{"compound": "MoSbAs", "space_group": "C2/m", "method": "DFT-r2SCAN", "volume [A^3/atom]": 19.0}
{"compound": "CsLiCl2", "space_group": "P4/nmm", "method": "r²SCAN+rVV10", "formation enthalpy [eV atom⁻¹]": -2.23}
{"compound": "LiLaSn", "space_group": "Pnma", "method": "DFT-PBEsol", "density [g/cm3]": 5.72, "DOS at the Fermi level [per eV per atom]": 0.29}
{"compound": "Ca2IrH5", "space_group": "I4mm", "method": "DFT-r2SCAN", "magnetization M [μ_B/atom]": 0.00}
{"compound": "Na2PbF6", "space_group": "R-3", "method": "r²SCAN+rVV10", "formation enthalpy [eV atom⁻¹]": -2.53}
{"compound": "Al2In2AsSb3 on Ga3InSb4 at −2.5% strain, cation first", "method": "VASP (LAK)", "remark": "positive if it keeps its carrier in the second material", "valence band offset (VBO) [eV]": 0.378, "conduction band offset (CBO) [eV]": 0.0592}
{"compound": "WSe2 doped to 10^20.7 cm⁻³ with niobium and grown at 600 °C with the anion chemical potential a fraction 0.7 of the way from the anion-poor to the anion-rich limit", "method": "VASP (PBEsol with hybrid band edges)", "remark": "an upper limit", "log10 of the compensating charge concentration in cm⁻³": 12}
{"compound": "CaPbHg3Cl12", "space_group": "C2", "method": "HSE06+D3", "magnetization M [μ_B/atom]": 0.00}
{"compound": "DyAcSi", "space_group": "Pnma", "method": "DFT-r2SCAN", "remark": "4f moments left out", "largest local moment [Bohr magnetons]": 0.26, "saturation magnetic polarisation Js [T]": 0.00, "abs((N_↑ − N_↓)/(N_↑ + N_↓)) at EF [%]": 0.0, "energy of the lowest non-ferromagnetic order relative to the ferromagnetic state [meV per magnetic atom]": -89}
{"compound": "HfO2: the (−111) surface of monoclinic HfO2 with 3 F, 1 O and 2 H added, structure 0c881d", "method": "Our DFT code (PBEsol)", "energy change from the start [eV]": -1.18}
{"compound": "TlMgIO6", "space_group": "P312", "method": "DFT-r2SCAN", "density [g/cm3]": 6.87, "E_hull (compound itself excluded from the hull) [meV/atom]": -12, "cohesive energy [eV atom⁻¹]": 3.52}
{"compound": "(001) Y4Sn2C surface", "space_group": "I4/mmm", "method": "PET-MAD, on structures that it relaxed and DFT didn't", "remark": "on (001), nearest to Sn", "N2 dissociation barrier starting from the gas-phase molecule, with energies and relaxed structures from a machine-learned interatomic potential [eV]": 0.72}
{"compound": "Al2O3: α-Al2O3 with 1 C, 2 O and 2 H added, and 1 Al removed, in charge state −1, structure befdd2", "method": "Our DFT code (PBEsol)", "energy change from the start [eV]": -2.45}
{"compound": "BaIr2", "space_group": "P6/mmm", "method": "DFT-PBE", "magnetization M [μ_B/atom]": 0.00}
{"compound": "AcThB2C2", "space_group": "P2/m", "method": "DFT-r2SCAN", "formation enthalpy [eV atom⁻¹]": -0.41}
{"compound": "(001) Pd2Ag3Au4 surface", "space_group": "Cm", "method": "RPBE", "DFT-RPBE adsorption energy E_ads of O [eV]": 2.52, "RPBE-calculated adsorption energy E_ads for OOH [eV]": 4.30, "O adsorption energy minus OOH adsorption energy (RPBE) [eV]": -1.78}
{"compound": "MnOCl", "space_group": "P21/m", "method": "r²SCAN+rVV10", "calculated minimum vertical gap between the valence and conduction bands [eV]": 0.79}
{"compound": "BaLa2Au3Si3", "space_group": "P-6m2", "method": "DFT-PBE", "formation enthalpy [eV atom⁻¹]": -0.78}
{"compound": "(10-10) CoNiGa2Ge surface", "space_group": "P3m1", "method": "DFT-PBE", "adsorption energy of atomic hydrogen calculated with the PBE functional [eV]": -0.25, "adsorption energy of atomic sulfur calculated with the PBE functional [eV]": -1.12, "ΔE_ads(H*) − ΔE_ads(S*) from GGA-PBE [eV]": 0.87}
{"compound": "Pd/Pd(100) at +2% strain, 370 K and 0.02 ML/s", "method": "VASP (PBE)", "adatom diffusion barrier on a flat terrace [eV]": 0.761, "Ea for step descent [eV]": 0.899, "log₁₀ of the island number density in cm⁻²": 12.86, "exposed seed area fraction after 1 ML of deposition [%]": 29.9, "fraction of atoms incorporated into the seed layer by exchange [%]": 0.0}
{"compound": "Co3Si", "space_group": "Pm-3m", "method": "DFT-PBE", "magnetization M [μ_B/atom]": 0.33}
{"compound": "Pa3As4", "space_group": "I-43d", "method": "DFT-PBE", "volume [A^3/atom]": 22.5}
{"compound": "FeCoNi2P2", "space_group": "P21/m", "method": "DFT-r2SCAN", "largest local moment [Bohr magnetons]": 1.57, "saturation magnetic polarisation Js [T]": 0.22, "abs((N_↑ − N_↓)/(N_↑ + N_↓)) at EF [%]": 65, "energy of the lowest non-ferromagnetic order relative to the ferromagnetic state [meV per magnetic atom]": 8}
{"compound": "CsCu2NbTe4", "space_group": "Ama2", "method": "r²SCAN+rVV10", "magnetization M [μ_B/atom]": 0.00}
{"compound": "Cd2ZnCl6", "space_group": "P-31m", "method": "r²SCAN+D4", "formation enthalpy [eV atom⁻¹]": -1.35}
{"compound": "TbTh2Al6", "space_group": "P6/mmm", "system": "interstitial H atom (H_i)", "method": "DFT-r2SCAN", "remark": "4f moments left out", "H–host binding energy for a single guest atom [eV]": 0.36, "volume change on inserting one H atom [Å3]": -0.5, "change in total magnetic moment of the cell on adding one H atom [Bohr magnetons]": 0.00}
{"compound": "RbKLiP", "space_group": "P-3m1", "method": "DFT-HSE06", "calculated electronic band gap [eV]": 1.21}
{"compound": "KLaZrO4", "space_group": "P-421m", "method": "DFT-r2SCAN", "formation enthalpy [eV atom⁻¹]": -3.32}
{"compound": "(001) AcPtSi surface", "space_group": "P4/nmm", "method": "r²SCAN+rVV10", "work function φ [eV]": 2.71}
{"compound": "α-Sr3(PO4)2", "space_group": "R-3m", "method": "r²SCAN+rVV10", "magnetization M [μ_B/atom]": 0.00}
{"compound": "NaHf4PtPb2", "space_group": "I4/mcm", "system": "(110) surface", "method": "DFT-r2SCAN", "γ_surf [J m-2]": 0.74}
{"compound": "Si(O)–Si dimer terminated by HS (left) and F (right) at a strain of +2%", "method": "r²SCAN ΔSCF with a full core hole", "2p core-level shift (CLS) of the right-hand silicon atom [eV]": 1.04}